| crystal | space group | system | functional | remark | result |
|---|---|---|---|---|---|
| hexagonal wurtzite AlN containing yttrium on 25% of cation sites, arranged as whole columns along [0001] | - | fully relaxed Al36Y12N48 supercell | PBEsol | not checked against measurements | lattice constant a 3.288 Å; lattice constant c 5.102 Å |
| acac loss from adsorbed SiHOC(CH3)(CHC(CH3)(O)), giving acac* + SiH*, on Ni/Si-terminated NiSi(111) | - | acac: acetylacetonate | RPBE//rev-vdW-DF2 | - | activation barrier from the adsorbed reactant 0.52 eV |
| a-In-Zn-O (cation ratio In:Zn = 1:1) | - | O atom (bonded to 3 In and 1 Zn; 3.03 Å from the defect) at interstitial H (charge +1; as a hydroxyl; nearest metals Zn at 2.4 Å, In at 2.5 Å, Zn at 2.6 Å, In at 2.7 Å and Zn at 2.7 Å) | r2SCAN | not checked against measurements; a learned potential made the glass; includes a lasting rearrangement of the glass; without the cell's charged background, about 0.2 eV higher per unit of positive charge; with the core hole its sign may differ | initial-state O 1s binding-energy shift (relative to its element's mean in the defect-free film) 0.20 eV; initial-state O 1s binding-energy shift (relative to the same atom without the defect) -0.11 eV |
| dried amorphous SiO2, with strained, exposed Si and 1.4 free OH per nm² | - | S atom (bonded to 2 H, and to Si of the surface) of intact adsorbed H2S, coverage 0.69 per nm² | PBEsol ΔSCF on r2SCAN+rVV10 geometries | not checked against measurements; one small patch, and a learned potential made the glass; the surface is metastable, as it has a lower form | core-level S 2p3/2 binding-energy shift (relative to S bonded to 2 H in gaseous H2S) 1.41 eV |
| CO2 adsorbed on Si-terminated PtSi(011) (axes b < a < c) | - | - | RPBE//rev-vdW-DF2 | the same calculation in rev-vdW-DF2 missed its lab check | adsorption energy (negative if bound) -0.01 eV; formation energy (against H2O(g), CH4(g) and H2(g)) 2.01 eV |
| InCl3 + PH3 dissociation channel of the isolated InCl3(PH3) molecule | - | - | ωB97M-V//ωB97X-D3(BJ) | not checked against measurements | bond dissociation energy at 0 K 0.67 eV |
| associated pair of B-on-Al and Sc-on-Al defects in wurtzite AlN, located at the 180° domain wall with wall plane (11-20) | - | inversion domain boundary of armchair type, boundary area per complex 107 Å², charge state 0, constituents at (0.333, 0.667, 0) and (-0.333, 0.333, -0.5) in the nonpolar reference structure | LDA on r2SCAN+rVV10 geometries | not checked against measurements | binding energy to the wall (positive if they attract) 0.108 eV; size of its energy difference between the two domains 0.089 eV |
| gas-phase reaction C6H5NH2 + SiH(NH2)3 → H2 + Si(NH2)3(NHC6H5) | - | second reactant: a molecular model of a hydride on nitride; surface modeled: silicon nitride | transition-state theory with Eckart tunneling on ωB97M-V//ωB97X-D3(BJ) | not checked against measurements | log10 of the reaction probability per collision (100 °C, high-pressure limit) -25.4; log10 of the reaction probability per collision (200 °C, high-pressure limit) -21.7; log10 of the reaction probability per collision (300 °C, high-pressure limit) -19.1; log10 of the reaction probability per collision (400 °C, high-pressure limit) -17.3 |
| CH3* → CH2* + H* on Ru(10-11) | - | - | harmonic transition-state theory on RPBE//rev-vdW-DF2 | - | log10 of the forward rate constant in s⁻¹ (200 °C) 9.0; log10 of the forward rate constant in s⁻¹ (300 °C) 9.7; log10 of the forward rate constant in s⁻¹ (400 °C) 10.2; log10 of the backward rate constant in s⁻¹ (300 °C, per site at unit coverages) 6.9 |
| second transition state in the aqueous cleavage of the Si-H bond of Si(SiH3)(OH)2-H (a cluster model of silicon) by water | - | 3 further explicit waters, in pure water, associative path; at this point: Si-H breaks and H transfer | B3LYP-D4/C-PCM | - | Si-H distance (bond to the leaving group) 1.734 Å; magnitude of the imaginary frequency 956 cm-1 |
| diamond cubic elemental silicon | - | Os at an interstitial site (Os_i), net magnetization 1 μB (q = +1), 2 μB (q = 0) | HISS | from an extrapolated curve; such barriers missed their lab check, and real ones can be far lower | classical capture barrier from the configuration-coordinate curves (hole capture at charge 0) 2.13 eV |
| amorphous 4:2:3 indium-gallium-zinc oxide | - | O atom (bonded to 4 In; 3.42 Å from the defect) at interstitial H (charge -1; as a hydroxyl; nearest metals In at 2.6 Å, In at 2.7 Å, In at 3.0 Å, Zn at 3.0 Å and In at 3.2 Å) | r2SCAN | not checked against measurements; a learned potential made the glass; metals trap two of the electrons, and in HSE06 such forms are almost never as stable as charge +1; without the cell's charged background, about 0.2 eV higher per unit of positive charge; with the core hole its sign may differ | initial-state O 1s binding-energy shift (relative to its element's mean in the defect-free film) -0.30 eV; initial-state O 1s binding-energy shift (relative to the same atom without the defect) 0.14 eV |
| Hf-substituted perovskite CaTiO3 (7 Hf on Ti sites per 8 formula units) | - | one quasirandom cell at its zero-stress lattice parameters, P-1 space group, pseudocubic axes ordered a ≤ b ≤ c | LDA | the same calculation in r2SCAN+rVV10 missed its lab check | soft-mode frequency along a 88 cm-1; soft-mode frequency along b 255 cm-1; soft-mode frequency along c 255 cm-1; soft-mode share of the ionic permittivity along a 0.23; soft-mode share of the ionic permittivity along b 0.16; soft-mode share of the ionic permittivity along c 0.15 |
| ZB indium monophosphide | - | vacant In site (Va_In), charge -2, spin 1/2, about C3v symmetry, nucleus: In with 4 P at 2.51 to 2.59 Å, 4.9 Å from the atom with the most spin, mean of 6 alike | DD-PBE0 on HSE06 geometries | - | net spin on the atom (in its Voronoi cell) 0.000 electrons |
| gas-phase negative ion formation via e⁻ + AlClBr → AlCl⁻ + Br | - | - | B2GP-PLYP-D3(BJ)//ωB97X-D3(BJ) | not checked against measurements | thermochemical threshold energy at 0 K 2.25 eV |
| amorphous MoO3 with 4.1 OH/nm² (model of the native oxide on Mo) | - | reaction O-H* + MoO2Cl2 → O-MoO2Cl* + HCl at a full inhibitor layer of 3-hexyne (bound by hexyne + H* → C6H11*; 2.7 per nm²), supercell area 1.46 nm², p_gas = 10 Pa | transition-state theory on optB88-vdW//r2SCAN+rVV10 | not checked against measurements; from a constrained structure, not a true saddle; one patch of a glass that a learned potential made; the products lie above the transition state; the separated products may be too high; with estimated vibrations | log10 of the net rate per site in s⁻¹, ignoring competing reactions (250 °C) -1.7; log10 of the net rate per site in s⁻¹, ignoring competing reactions (400 °C) -1.4; log10 of the net rate per site in s⁻¹, ignoring competing reactions (550 °C) -1.3 |
| (110)-oriented SrTiO3/LaScO3 perovskite superlattice | - | 1/1 stacking of cation planes, fully relaxed cell, P21 symmetry, pseudocubic setting a ≤ b | r2SCAN+rVV10 | not checked against measurements | lattice constant a 3.970 Å; lattice constant b 3.976 Å; lattice constant c 3.975 Å; volume per formula unit 62.76 Å³; mean bond angle at the anions that join octahedra 157.8 degrees; largest deviation of a cell angle from 90° 0.8 degrees |
| wurtzite AlN with Be on 25% of the cation sites and Hf on 25% of the cation sites | - | stress-free, one quasi-random Al24Be12Hf12N48 cell | r2SCAN+rVV10 | - | volume per cation site 21.57 Å³; c/a ratio 1.502; mean internal parameter u 0.4007 |
| silicon segregated at the Mo(110)∥N-terminated wz-AlN(000-1) coincidence interface | - | areal solute density 1/0.84 nm⁻², commensurate 6:5 surface cells, θ = 19.5°, ε(AlN) = 1.4%, -0.6% | PBEsol | the same calculation in r2SCAN missed its lab check; an idealized interface, with no sites tried inside the AlN; includes a transfer of charge that parted faces wouldn't have | Rice-Wang change in the work of separation per solute atom (negative if embrittling) (solute on the AlN fracture surface) -3.57 eV |
| clean tungsten (110) surface | - | reaction MeSO3H → CH3O3S* + H* (by C-H scission; MeSO3H = methanesulfonic acid), surface cell area 1.13 nm² | r2SCAN+rVV10 | - | Bader charge of the reacting C atom at the transition state -0.37 e; Bader charge of the reacting H atom at the transition state -0.08 e |
| AuAl | P21/m, no. 11 | native Au interstitial (Au_i), lattice parameter β = 92 deg | RPBE + defect scattering theory | not checked against measurements | residual resistivity in the dilute limit (averaged over directions) 9.85 μΩ cm per at.% |
| amorphous 5:1:3 indium-gallium-zinc oxide | - | O atom (neighbours In at 2.08 Å (which has 5 O), In at 2.16 Å (6 O), In at 2.19 Å (5 O), In at 2.33 Å (6 O); 2.54 Å from the defect) at an O vacancy (charge 0; the missing O was bonded to 3 In and 1 Zn; nearest metals Zn at 1.6 Å, In at 2.0 Å, In at 2.2 Å, In at 2.4 Å and In at 3.6 Å) | r2SCAN | not checked against measurements; a learned potential made the glass; it may ionize in a larger cell; with the core hole its sign may differ | initial-state O 1s binding-energy shift (relative to its element's mean in the defect-free film) 0.21 eV; initial-state O 1s binding-energy shift (relative to the same atom without the defect) 0.42 eV |
| zirconium boride(0001) surface | P6/mmm, no. 191 | AlB2-type structure, 17.8 Å slab, relaxed in the 1×1 cell, cut between atomic planes 1.78 Å apart, with Zr outermost on one side and B on the other, on the side cut with B outermost, for the Zr atom 1.64 Å below the outermost atom | r2SCAN | r2SCAN probably overstates the clean faces' magnetism | outward displacement from the bulk site 0.03 Å; lateral displacement from the bulk site 0.00 Å; Bader charge 1.68 e; shortest Zr-B distance 2.46 Å; atomic magnetic moment 0.03 μB |
| appearance of Cl⁺ from gaseous SiH2FCl under electron impact (co-products: SiH2F + 2 e⁻) | - | - | PBE0-D3(BJ)//ωB97X-D3(BJ) | not checked against measurements | thermochemical threshold energy at 0 K 17.76 eV |
| CH2CHCCH* → CHCHCCH* + H* on the Si-terminated (10-11) surface of hexagonal MoSi2 | - | - | optB88-vdW//rev-vdW-DF2 | not checked against measurements | reaction energy (each species adsorbed separately) 0.10 eV |
| gas-phase electron-impact dissociative ionization e + GeCl2(OH2) → GeCl2⁺ + H2O + 2e | - | - | ωB97M-V//ωB97X-D3(BJ) | not checked against measurements | thermochemical threshold energy at 0 K 10.68 eV |
| reaction Sc(acac)* → Sc* + acac* on Al/Sc-terminated Al3Sc(111) | - | acac: acetylacetonate | rev-vdW-DF2 | an earlier saddle may be higher | Sc-C distance in the transition state (breaking bond) 3.76 Å; magnitude of the transition state's imaginary frequency (rigid slab) 80 cm-1; net Bader charge on the adsorbate in the transition state -0.77 e; zero-point correction to the forward barrier -0.06 eV |
| bixbyite diindium trioxide | Ia-3, no. 206 | Be substitutional on In (Be_In), In sublattice position coordinated by 6 O atoms, mean separation 2.19 Å, total spin magnetization 2 μB (charge state +1), 1 μB (charge state 0) | DD-r2SCAN | the same atoms are lower as another defect; the host also self-traps holes; from an extrapolated curve; such barriers missed their lab check, and real ones can be far lower | classical capture barrier from the configuration-coordinate curves (hole capture at charge 0) 0.03 eV |
| Y,Ta-codoped polar orthorhombic HfO2 (Pca2₁) with 6.25% Y and 6.25% Ta on the cation sites | - | film orientation (001), biaxial strain +2%, alloy model: one Hf28Y2Ta2O64 SQS, domain state: single, tensor axes: 1 = long axis, 3 = P direction from the fluorite reference | LDA | not checked against measurements | elastic constant C44 90 GPa; elastic constant C55 83 GPa; elastic constant C66 118 GPa |
| amorphous Si3N4, surface groups: 4.3 NH2/nm² + 4.3 NH/nm² | - | reaction [C4H7O2]* + MoCl5 → Cl* + [C4H7O2]MoCl4 at a full inhibitor layer of butanoic acid (bound by nPrCOOH + NH2* → C4H7O2* + NH3; 4.3 per nm²), less one molecule per cell,, supercell area 1.16 nm², p_gas = 10 Pa | transition-state theory on HSE06-D3(BJ)//r2SCAN+rVV10 | not checked against measurements; an unconfirmed saddle; its edge-sharing tetrahedra may be unusually reactive; one patch of a glass that a learned potential made; the separated products may be too high; the slab has a lower form; with estimated vibrations | log10 of the net rate per site in s⁻¹, ignoring competing reactions (250 °C) -14.7; log10 of the net rate per site in s⁻¹, ignoring competing reactions (400 °C) -11.9; log10 of the net rate per site in s⁻¹, ignoring competing reactions (550 °C) -10.1 |
| hafnium zirconate | Pc, no. 7 | complex of a C substitutional on O and H at an interstitial site (C_O–H_i), ferroelectric orthorhombic phase with alternating (001) planes of Hf and Zr, q = +1, at the O site neighboring 2 Zr at 2.04–2.16 Å and 1 Hf at 2.13 Å | r2SCAN | such values missed their lab check, which had only other elements | initial-state Zr 3d binding-energy shift from the perfect crystal (one atom 2.3 Å from the defect's centre) -0.64 eV; initial-state Hf 4f binding-energy shift from the perfect crystal (one atom 2.4 Å from the defect's centre) -0.39 eV; initial-state Zr 3d binding-energy shift from the perfect crystal (one atom 2.8 Å from the defect's centre) 0.23 eV; initial-state Zr 3d binding-energy shift from the perfect crystal (one atom 2.9 Å from the defect's centre) 0.32 eV; initial-state Hf 4f binding-energy shift from the perfect crystal (one atom 3.0 Å from the defect's centre) 0.18 eV; initial-state Zr 3d binding-energy shift from the perfect crystal (one atom 3.1 Å from the defect's centre) 0.18 eV |
| tetragonal P42/nmc phase of Hf0.5Zr0.5O2 with Al (6.25% of cation sites) and Y (6.25% of cation sites), charge-balanced by vacancies on 3.12% of the O sublattice | - | zero stress, one Hf14Zr14Al2Y2O62 special quasirandom structure (SQS) | HSE06 on r2SCAN+rVV10 geometries | the same calculation in r2SCAN+rVV10 missed its lab check; the tetragonal cell is distorted, and is tetragonal only on average | energy relative to the polar Pca21 phase -56.9 meV per formula unit |